First-principles data

DD-r2SCAN run on beta-Ga2O3, P atom occupying an O lattice site (P_O), on the O site with 3 Ga neighbours at a mean 1.91 Å, net spin 1 μB at charge 0 and 0 μB at charge -1 (remark: one charge is never the lowest (negative U)) finished: ΔQ (0/-1) = 3.27 amu^½ Å, largest atomic displacement between the 0 and -1 charge states = 0.27 angstrom
HISS run on HfSiO4 (No. 141), Ni atom occupying a Hf lattice site (Ni_Hf), net spin 2 μB at charge -2 and 1 μB at charge -3 finished: ΔQ (-2/-3) = 2.95 amu^½ Å, largest atomic displacement between the -2 and -3 charge states = 0.32 angstrom
HISS run on cubic BAs (No. 216), interstitial H atom (H_i), net spin 0 μB at charge +1 and 1 μB at charge 0 finished: ΔQ (+1/0) = 1.61 amu^½ Å, largest atomic displacement between the +1 and 0 charge states = 0.34 angstrom
HSE06 hybrid DFT run on beta-Si3N4 (No. 176), C–B defect pair (C_N–B_Si), on the N site with 3 Si neighbours at a mean 1.73 Å, net spin 1 μB at charge +1 and 0 μB at charge 0 finished: ΔQ (+1/0) = 2.95 amu^½ Å, largest atomic displacement between the +1 and 0 charge states = 0.58 angstrom
HISS run on alpha-quartz SiO2 (No. 154), P–Mg defect pair (P_Si–Mg_Si), net spin 1 μB at charge +2 and 0 μB at charge +1 (remark: it has rearranged away from the named sites) finished: ΔQ (+2/+1) = 3.40 amu^½ Å, largest atomic displacement between the +2 and +1 charge states = 0.45 angstrom
HISS run on h-BN (No. 194), C atom occupying a B lattice site (C_B), net spin 0 μB at charge +1 and 1 μB at charge 0 finished: ΔQ (+1/0) = 0.70 amu^½ Å, largest atomic displacement between the +1 and 0 charge states = 0.14 angstrom
HSE06 hybrid DFT run on monoclinic HfO2, H–vacancy defect pair (H_i–v_O), on the O site with 3 Hf neighbours at a mean 2.08 Å, net spin 1 μB at charge 0 and 0 μB at charge -1, in a metastable form at charge -1 (remark: one charge is never the lowest (negative U)) finished: ΔQ (0/-1) = 4.84 amu^½ Å, largest atomic displacement between the 0 and -1 charge states = 1.57 angstrom
HSE06 hybrid DFT run on V_O defect in the interface region of a-ZrO2 on a-SiO2, 1.4 Å into the amorphous SiO2 from interface 2, at a site bonded to 2 Si + 1 Zr (remark: one site in one model; this method missed its lab check; includes rebonding) finished: ΔQ (+2/0) = 20.0 amu^½ Å
DD-r2SCAN run on rutile SnO2 (No. 136), Ca atom occupying a Sn lattice site (Ca_Sn), net spin 2 μB at charge 0 and 1 μB at charge -1 finished: ΔQ (0/-1) = 3.19 amu^½ Å, largest atomic displacement between the 0 and -1 charge states = 0.17 angstrom
DD-r2SCAN run on hexagonal La2O3 (P-3m1), Sb on La's site, net spin 1 μB at charge -1 and 0 μB at charge -2, in a metastable form at charge -2 (remark: one charge is never the lowest (negative U)) finished: ΔQ (-1/-2) = 3.80 amu^½ Å, largest atomic displacement between the -1 and -2 charge states = 0.29 angstrom
r2SCAN meta-GGA run on Si, Te–Sn defect pair (Te_Si–Sn_Si), net spin 1 μB at charge +1 and 0 μB at charge 0 (remark: depends on the cell's size) finished: ΔQ (+1/0) = 0.33 amu^½ Å, largest atomic displacement between the +1 and 0 charge states = 0.02 angstrom
HISS run on zinc-blende SiGe, vacancy–C defect pair (v_Ge–C_Si), an ordered alloy, net spin 0 μB at charge 0 and 1 μB at charge -1 (remark: the same atoms are lower as another defect; the spin is unsure; may be a broken-symmetry spin state) finished: ΔQ (0/-1) = 5.54 amu^½ Å, largest atomic displacement between the 0 and -1 charge states = 0.51 angstrom